Computed values

α-cristobalite SiO2(101) surface with 4.9 single silanol groups per nm², surface O atom (bonded to H and Si, and to Mn of the adsorbate; donating an H bond to O; 0.3 Å below the adsorbate-free surface's top heavy atom) beside the adsorbed product of the step O-H* + Mn(MeCp)(CO)3 → O-Mn(CO)3* + MeCpH, adsorbed at an areal density of 0.61/nm²; PBEsol ΔSCF on r2SCAN+rVV10 geometries (remark: its lab check passed, but had no case like this; the product may have lower forms); O 1s core-level binding energy (CLBE, from the surface's pre-adsorption vacuum level, aligned to one measured peak): 538.64 eV; O 1s BE shift from the substrate signal: 0.70 eV
fluorinated wurtzite ZnO(10-10) slab, 11.9 F per nm², O atom (bonded to Mo, and to Zn of the surface; one of 2 alike) of intact adsorbed MoO2Cl2, adsorbed at an areal density of 0.75/nm²; r2SCAN ΔSCF on r2SCAN+rVV10 geometries (remark: its lab check passed, but had no case like this; the surface is metastable, as it has a lower form; partly dissociated, with a bond stretched by over 18%; at best metastable, as a reacted form is lower; a bond of the surface opens); O 1s core-level binding energy (CLBE, from the surface's pre-adsorption vacuum level, aligned to one measured peak): 537.56 eV; O 1s BE shift from the substrate signal: 0.38 eV; initial-state O 1s chemical shift referenced to the substrate signal: 0.51 eV; screening component of the substrate-referenced oxygen 1s binding-energy shift: -0.13 eV
hydroxylated β-Ga2O3(010) at a terminal OH coverage of 5.8 nm⁻² and a bridging OH coverage of 5.8 nm⁻², surface O atom (bonded to H and Ga, and to Zr of the adsorbate; accepting an H bond from O; 0.6 Å below the adsorbate-free surface's top heavy atom) beside the adsorbed product of the step O-H* + Zr(NMe2)4 → O-Zr(NMe2)3* + HNMe2, adsorbed at an areal density of 0.73/nm²; PBEsol ΔSCF on r2SCAN+rVV10 geometries (remark: its lab check passed, but had no case like this; the product may have lower forms); O 1s core-level binding energy (CLBE, from the surface's pre-adsorption vacuum level, aligned to one measured peak): 536.33 eV; O 1s BE shift from the substrate signal: 0.56 eV
hydroxyl-terminated hexagonal La2O3(0001) with a surface OH density of 10.0 nm⁻², surface O atom (bonded to 2 La, and to Ti of the adsorbate; 0.1 Å below the adsorbate-free surface's top heavy atom) beside the adsorbed product of the step O-H* + Ti(NMe2)4 → O-Ti(NMe2)3* + HNMe2, adsorbed at an areal density of 0.83/nm²; PBEsol ΔSCF on r2SCAN+rVV10 geometries (remark: its lab check passed, but had no case like this; one of several forms of this termination; the surface is metastable, as it has a lower form; the product may have lower forms; a little less sure, as it converged slowly); O 1s core-level binding energy (CLBE, from the surface's pre-adsorption vacuum level, aligned to one measured peak): 533.02 eV